Calculated properties

Q: What does r2SCAN+rVV10 give for RbBa2LuS4 in Cmmm?
A: The magnetic moment is 0.00 μB/atom.

Task: estimate the r2SCAN result for InSbTe2 in P4/mmm.
Answer: magnetic moment 0.00 μB/atom

Task: estimate the r2SCAN+U result for CuCo3O4 in Cmce.
Answer: magnetic moment 0.00 μB/atom

Q: What does HSE06 give for In2S3 in Imm2?
A: The magnetic moment is 0.00 μB/atom.

Task: estimate the r2SCAN result for InGaTe2 in R3m.
Answer: magnetic moment 0.00 μB/atom

Task: estimate the r2SCAN result for CaCoSi in P4/nmm.
Answer: magnetic moment 0.00 μB/atom

Task: estimate the r2SCAN+rVV10 result for Li5Sr2Sb4 in Immm.
Answer: magnetic moment 0.00 μB/atom

Task: estimate the r2SCAN result for Nb4CuSn2B in I4/mcm.
Answer: magnetic moment 0.00 μB/atom

Task: estimate the r2SCAN+rVV10 result for LiAgI2 in Pna21.
Answer: magnetic moment 0.00 μB/atom

Task: estimate the PBE result for Pd6BTe2 in P-62m.
Answer: magnetic moment 0.00 μB/atom

Q: What does r2SCAN give for ThPd2B2C in I4/mmm?
A: The magnetic moment is 0.00 μB/atom.

Task: estimate the r2SCAN+rVV10 result for inverse perovskite LiSrH3.
Answer: magnetic moment 0.00 μB/atom

Task: estimate the r2SCAN result for NaIrHgH6 in F-43m.
Answer: magnetic moment 0.00 μB/atom

Q: What does r2SCAN give for ThMn2Al5 in Immm?
A: The magnetic moment is 0.74 μB/atom.

Task: estimate the optB86b-vdW result for Rb2InBrCl2 in P4/nmm.
Answer: magnetic moment 0.00 μB/atom

Q: What does HSE06 give for scheelite-type BiAsO4?
A: The magnetic moment is 0.00 μB/atom.